Simulation summary

formula  symmetry  method  result
C₁₂H₈Cu₂N₄S₃  P2/c  HSE06  calculated energy band gap 2.47 eV
SnIn₂Se  I-42d  r2SCAN+rVV10  5s-projected local density of states at the Fermi level per eV per indium atom 0.00; 5p-projected local density of states at the Fermi level per eV per indium atom 0.001; 5s-projected local density of states at the Fermi level per eV per tin atom 0.00; 5p-projected local density of states at the Fermi level per eV per tin atom 0.005; 4p-projected local density of states at the Fermi level per eV per selenium atom 0.002
Rb2NaUCl8  P2/m  r2SCAN+U shifted to the HSE06 gap  static index of refraction (electronic only) 1.62; ε_∞ 2.62; n(589 nm) 1.68; long-wavelength birefringence 0.026; optical birefringence at 589 nm 0.043; photon energy at which the direct absorption coefficient reaches 1 μm⁻¹ 2.37 eV
MgWO4  P2/c  r2SCAN  average Bader volume of Mg 4.7 Å^3; average Bader volume of W 9.0 Å^3; average Bader volume of O 14.8 Å^3
Li2Pb3HfS6  C2/m  r2SCAN shifted to the HSE06 gap  refractive index at 589 nm for light polarized along a 3.08; refractive index n along [010] at λ = 589 nm 3.09; refractive index at 589 nm normal to the ab plane 3.43
SnScLa₂C  P4/mmm  r2SCAN  real part of the dielectric function at 633 nm 6.7; dielectric loss factor ε″ at 633 nm wavelength 16
Sn₃Ir₉Y₃Si₂  P-62m  r2SCAN  Im ε_inter at ħω = 3 eV 13; Im ε_inter at ħω = 5 eV 10
InPd₆Pa  P4/mmm  r2SCAN  Im ε_inter at ħω = 0.5 eV 22; Im ε_inter at ħω = 0.75 eV 30; Im ε_inter at ħω = 1 eV 24; Im ε_inter at ħω = 1.25 eV 26; Im ε_inter at ħω = 1.5 eV 34; Im ε_inter at ħω = 2 eV 32
Y₃Cu₂CmO₈  P4mm  r2SCAN+U  occupation n_4d per Y atom 1.2; occupied Y 4d band center relative to the valence band maximum -3.50 eV; occupation n_3d per Cu atom 9.2; occupied Cu 3d band center relative to the valence band maximum -4.74 eV; number of electrons in occupied 6d states per curium atom 1.2; occupied Cm 6d band center relative to the VBM -3.61 eV
EuCsI₂Cl  P4/mbm  r2SCAN+rVV10  total magnetic moment per atom 0.00 μB per atom
Er₅Ge₃C  P6₃/mcm  r2SCAN  ρλ figure of merit along the worst transport axis 63.6 ×10⁻¹⁶ Ω m²
Zn₅Ir₆Zr  Cmmm  r2SCAN  zirconium electric field gradient (V_zz) 0.68 ×10²¹ V/m²; Zr quadrupolar asymmetry parameter η_Q 0.52; Zr NQCC (absolute value) 2.88 MHz; Zr NQR frequency ν_NQR (highest line) 0.824 MHz